{"formula": "Fe5Ni5Si6", "sg": "Amm2", "xc": "r2SCAN meta-GGA", "shear modulus of elasticity [GPa]": 79, "E [GPa]": 209}